{"formula": "amorphous InGaZnO4 with 6.9 OH groups/nm²", "case": "N atom (in C8H25N4Sn; bonded to 2 C and Sn, and to Ga of the surface) of reacted Sn(NMe2)4 (turned into C8H25N4Sn (with H from the slab, on Ga and O)), surface concentration Γ = 0.86 nm⁻²", "xc": "PBEsol ΔSCF on r²SCAN+rVV10 geometries", "remark": "not checked against measurements; one small patch, and a learned potential made the glass; the surface is metastable, as it has a lower form; other products may be lower", "ΔBE(N 1s) relative to N bound to 2 C and Sn in TDMASn vapor [eV]": 0.50}
{"formula": "amorphous SiO2 with 4.1 OH/nm²", "case": "(1-ethyl-1,4-cyclohexadiene)(ethylbenzene)ruthenium adsorbed on a full inhibitor layer of butylphosphonic acid (bound by BuPO3H2 + OH* → PC4H10O3* + H2O; 3.4 per nm²), less one molecule per cell,, 1.45 nm² supercell", "xc": "transition-state theory on rev-vdW-DF2//r²SCAN+rVV10", "remark": "not checked against measurements; one patch of a glass that a learned potential made; the slab has a lower form; with estimated vibrations", "activation energy of non-dissociative desorption at 250 °C (Arrhenius) [eV]": 0.78, "log10 of the first-order rate constant for molecular desorption in s⁻¹ at 150 °C": 9.8, "log10 of the first-order rate constant for molecular desorption in s⁻¹ at 250 °C": 11.6, "log10 of the first-order rate constant for molecular desorption in s⁻¹ at 350 °C": 12.8}